First-principles data

| crystal | space group | system | experiment | theory | remark | ΔE_f [eV per atom] |
|---|---|---|---|---|---|---|
| L21 YAu2In | - | - | - | PET-OMAD-S (machine-learned potential) | - | -0.7 |
| WNbSi4 | P4/mmm, no. 123 | - | - | rSCAN | doubtful: it includes the strain energy of another functional's geometry | -0.4 |
| Sr2PI | R-3m, no. 166 | - | - | PET-OMAD-S (machine-learned potential) | - | -1.5 |
| Nb2TiC3 | Immm, no. 71 | - | - | PET-OMAD-S (machine-learned potential) | - | -0.8 |
| ZrVB2 | P4/mmm, no. 123 | - | - | DFT (r2SCAN) | - | -0.3 |
| TiWRuCu | P4mm, no. 99 | - | - | DFT (PBEsol) | - | -0.1 |
| SiO2 | I41/amd, no. 141 | - | SiO2 (alpha quartz, P3121): formation enthalpy = -910.94 kJ/mol | r2SCAN+D4 | doubtful: it includes the strain energy of another functional's geometry | -2.9 |
| ordered MoGe0.5Si0.5 | Fm-3m, no. 225 | - | - | DFT (PBE) | doubtful: it includes the strain energy of another functional's geometry | 0.1 |
| Ti3VCN3 | P4mm, no. 99 | - | - | SevenNet-l3i5 (machine-learned potential) | - | -1.4 |
| Li2Zn2AsP | P-4m2 | 1 + 1 superlattice | - | DFT (PBEsol) | - | -0.5 |
| galena (PbS) | - | - | formation enthalpy = -100.4 kJ/mol (298 K) | DFT (r2SCAN) | - | -0.7 |
| Ti2RuCu | P4mm, no. 99 | - | - | DFT (PBEsol) | - | -0.2 |